Simulation summary

vdW-DF2 predicts that the $\mathrm{Ag_{Ga}}$ defect in ZnGa$_{2}$O$_{4}$ in I4$_{1}$/amd (1 in 8) (remark: doubtful: it includes the strain energy of another functional's geometry) has an energy of substitution of 5.2 eV. r²SCAN predicts that the $\mathrm{Sb_{Cd}}$ defect in CdCr$_{2}$S$_{4}$ in I4$_{1}$/amd (1 in 4) has an energy of substitution of 2.7 eV. SCAN+rVV10 predicts that the (11-20) surface of AgBr3 in R-3m (4.2 Å film) (remark: doubtful: it includes the strain energy of another functional's geometry) has a surface energy per unit area of 0.1 J/m2. MS2 predicts that the $\mathrm{In_{Sn}}$ defect (site 1 of 2) in MgZnSn$_{2}$As$_{4}$ in I$\bar{4}$ (1 in 10) (remark: doubtful: it includes the strain energy of another functional's geometry) has an energy of substitution of 0.6 eV. r²SCAN gives the $\mathrm{Sb_{Sn}}$ defect in AuSnBi in P3m1 (1 in 9) an energy of substitution of 0.0 eV. GGA-PBEsol predicts that Fe6Co3PtNi2 in P4/mmm has a bulk modulus B of 211 GPa. GGA-PBEsol gives α-UO3 in P-3m1 an a-axis length of 3.762 Å and a lattice constant c of 4.116 Å. Measurements on UO3 (P-3m1) find a = 3.979, c = 4.176 Å (α). r²SCAN predicts that a neutral Ca-on-Bi antisite in BaCaBiBr in R-3m (32-atom cell, from the pure elements) has a ΔE$_{f}$ of 5.5 eV. HISS predicts that Sc$_{2}$RuZn$_{2}$ in I4/mmm has a calculated band-gap energy of 0.0 eV. HSE06 predicts that the $\mathrm{C_{O}}$ defect (site 3 of 4) in orthorhombic LaTaO$_{4}$ (1 in 16) (remark: doubtful: it includes the strain energy of another functional's geometry) has an energy of substitution of 8.9 eV. SevenNet-0 (machine-learned potential) gives Os$_{2}$SiGe in P2$_{1}$ a bulk modulus B of 207 GPa. AM05 gives the neutral $\mathrm{Mg_{Ag}}$ defect in BaMg$_{2}$Ag$_{4}$ in I4/mmm (28-atom cell) a mean density of states in a window of roughly ±0.4 eV centred on E$_{F}$ of 0.404 states/eV per atom. r²SCAN predicts that the $\mathrm{Ru_{Ge}}$ defect in FeGe$_{2}$ in I4/mcm (1 in 16) has an energy of substitution of 0.5 eV. PET-OMat-S (machine-learned potential) gives the neutral $\mathrm{Ni_{Co}}$ defect (next to 4 B, 3 Co, 5 Fe and 3 Ni) in Fe$_{3}$Co$_{4}$NiB$_{4}$ in Cmm2 (36-atom cell, from the pure elements) a ΔE$_{f}$ of 0.1 eV. r²SCAN predicts that the (001) surface of Ba2IrO3 in Immm (13.3 Å film) has a mean density of states in a window of roughly ±0.2 eV centred on E$_{F}$ of 0.279 states/eV per atom. r²SCAN gives AuBiAs in P213 a mean density of states in a window of roughly ±0.4 eV centred on E$_{F}$ of 0.418 states/eV per atom. LDA predicts that the YScCr$_{2}$O$_{8}$ (1 0 0) surface in I$\bar{4}$m2 (10.4 Å film) (remark: doubtful: it includes the strain energy of another functional's geometry) has a surface energy per unit area of 0.8 J/m2. r2SCAN+rVV10 gives HfMoS$_{2}$Te$_{2}$ in P$\bar{6}$m2 an a-axis length of 3.320 Å and a lattice constant c of 14.06 Å. PBE0 gives SrMoF$_{6}$ in P312 a calculated widest DOS gap near the Fermi level E$_{F}$ of 4.067 eV, a calculated energy gap between occupied and unoccupied states of 3.089 eV and a maximum site-projected spin moment of 1.298 Bohr magnetons. HSE03 gives a (001) film of Ir2O2F3 (about 11 Å thick (on the ordered crystal's own axes), with Br for the outermost F) a net magnetic moment μ of 0.1 μB/atom. HSE06 gives the $\mathrm{Ge_{P}}$ defect (site 3 of 10) in BaSi$_{7}$P$_{10}$ in P1 (1 in 20) (remark: doubtful: it includes the strain energy of another functional's geometry) an energy of substitution of 1.6 eV. HSE06 gives scheelite-type CaMoO$_{4}$ a directionally averaged hole effective mass (harmonic mean) of 2.126 m_0. GGA-PBEsol predicts that the neutral $\mathrm{Hf_{Ti}}$ defect in HfTiMo$_{2}$N$_{4}$ in C2/m (32-atom cell, from the pure elements) (remark: doubtful: it relaxed to a cell whose proportions differ from the given one's by over 8%) has a ΔE$_{f}$ of 0.7 eV. DD-r2SCANH gives the neutral $\mathrm{v_{Bi}}$ defect in PbBiVO$_{5}$ in P$\bar{1}$ (32-atom cell) (remark: doubtful) a calculated widest DOS gap near the Fermi level E$_{F}$ of 1.744 eV.